## NiSb7As24Te48 (P1)
r2SCAN+rVV10 results
net magnetic moment μ: 0.0 μB per atom

## Rb₂Pb₂Te₃ (Pnma, No. 62), (0 1 1) surface
r2SCAN+rVV10 results
surface energy: 0.3 J m⁻²

## CaFe2O4-type strontium yttrium oxide, Ca replacing Y (CaY)
r2SCAN, against HSE06's band edges results
deepest defect transition level, from the nearer of the VBM and CBM: 0.97 eV
EA − EV of the dopant: 0.97 eV

## Ta₃GaC (Cmcm, No. 63), (0 1 1) surface
DFT (r2SCAN) results
surface energy: 2.8 J m⁻²

## BaBe₂N₂ (I4/mcm, No. 140)
hybrid DFT (HSE06) results
calculated minimum direct energy gap: 2.38 eV

## B2 AuZn, (1 1 1) surface
DFT (r2SCAN) results
WF: 4.6 eV

## SrSc₄Si₅O₁₇ (P2₁/m, No. 11)
hybrid DFT (HSE06) results
calculated band gap: 6.5 eV

## niobium-germanium (Nb₃Ge) (P4₂/n, No. 86)
DFT (r2SCAN) results
G: 69 GPa
Young's modulus (Y): 184 GPa

## c-zirconium(IV) nitride (I-43d, No. 220), (1 0 0) surface
DFT (r2SCAN) results
surface energy: 2.1 J m⁻²

## pyrochlore Y2Ge2O7 (Fd-3m), (110) surface
DFT (r2SCAN) results
remark: may be polar
surface energy: 1.7 J m⁻²

## Cd5TeSe4 (R3m)
r2SCAN+rVV10 results
heat of formation: -0.7 eV per atom

## CaSc₃₅Sb₁₈P₁₈ (P3m1, No. 156)
DFT (r2SCAN) results
B0: 84 GPa

## Ca₄PdCu₃ (Pmm2, No. 25)
DFT (r2SCAN) results
calculated band gap: 0.0 eV

## V₂Sb (Pmmn, No. 59)
DFT (r2SCAN) results
weighted surface energy of the Wulff shape: 1.13 J m⁻²
dominant facet family's share of the equilibrium crystal shape (ECS) area: 39 %
particle flatness (Wulff model): 1.28
elongation ratio of the Wulff shape: 1.35
equilibrium crystal shape (ECS) sphericity Ψ: 0.89
ΔEf (5 nm particle): -0.063 eV per atom

## CuSn2As3 (Cc), (010) surface
RPBE results
remark: relaxed again to a volume 9% larger than its try's
ΔE_O (RPBE): 1.21 eV
RPBE adsorption energy of CO: -0.37 eV
ΔE(*O) − ΔE(*CO) (GGA-RPBE): 1.58 eV

## La4Rh3 (I-43d)
DFT (r2SCAN) results
net magnetic moment μ: 0.0 μB per atom

## HfZr₃ (P6/mmm, No. 191), (10-11) surface
DFT (r2SCAN) results
WF: 3.6 eV

## ScMoN₂ (C2/m, No. 12), (1 0 1) surface
DFT (r2SCAN) results
surface energy: 1.5 J m⁻²

## Pb2SbI (R-3m), interstitial Pt
the study of a defect (r2SCAN+rVV10, against HSE06's band edges) results
defect formation energy (DFE) with EF at the center of the band gap, under defect-favoring growth conditions: 1.62 eV
interstitial formation energy at mid-gap (elemental reference): 0.47 eV

## CdIn₂SnO₆ (R3, No. 146), (01-12) surface
DFT (r2SCAN) results
surface energy: 1.3 J m⁻²

## InGaBi₂ (I-42d, No. 122)
DFT (r2SCAN) results
net magnetic moment μ: 0.0 μB per atom

## V₂Rh₅Ge (P4/mmm, No. 123)
DFT (r2SCAN) results
B0: 250 GPa

## sodium orthoniobate (Na₃NbO₄) (C2/m, No. 12)
r2SCAN+rVV10 results
net magnetic moment μ: 0.0 μB per atom

## wurtzite gallium phosphide (P6₃mc, No. 186)
DFT (r2SCAN) results
remark: no self-trapped carrier was found
self-trapping energy for holes: 0.00 eV